At the SevenNet-l3i5 (machine-learned potential) level, Mg3 S1 Se2 (P3m1, No. 156) (-1% uniaxial strain along [11-20]) shows a strain-induced change in total energy of 0.396 meV atom⁻¹ and a longitudinal stress in uniaxial tension (+) or compression (−) of -0.495 GPa.